Calculated properties

[r2SCAN+rVV10] bare Ru(0001), Cl atom (bonded to 3 Ru of the surface; one of 3 alike) of reacted Si2Cl6 (split into ClSi (on Ru), 3 × Cl (on Ru) and Cl2Si (on Ru)), coverage 0.99 per nm² (remark: other products may be lower): shortest bond length Cl-Ru (to the surface) = 2.40 Å, longest bond length Cl-Ru (to the surface) = 2.56 Å, height above the adsorbate-free surface's top heavy atom = 2.0 Å